Computed values

Crystal	System	Theory	Remark	net growth per cycle of cobalt at a deposition temperature of 300 °C [atoms/nm²]	net growth per cycle of silicon at a deposition temperature of 300 °C [atoms/nm²]	net growth per cycle of cobalt at a deposition temperature of 400 °C [atoms/nm²]	net growth per cycle of silicon at a deposition temperature of 400 °C [atoms/nm²]
CoSi2 film grown by thermal ALD from sequential Co(CH2CHCH2)(CO)3 and Si2H6 exposures, in that order, on Si-terminated CoSi2(111)	doses: 10 Pa for 2 s then 100 Pa for 10 s, with 5 s purges	a mean-field microkinetic model on rev-vdW-DF2 (worse than guessing on published processes)	this model missed its lab check; growth from the precursor alone may be false; the model has no sink for the precursor's carbon, so any that stays limits growth; unlimited, CVD-like growth from an endless supply of gas, with solid C favoured	3.4	6.8	12	23